Simulation summary

Crystal; Symmetry; Method; Result
Be3ZnPo4; P-43m; DD-r2SCANH with spin-orbit coupling; DD-r²SCANH E_g(min. direct) − E_g(fundamental) 0.00 eV
YOsIr intermetallic; R-3m; r²SCAN; formation energy -0.61 eV atom⁻¹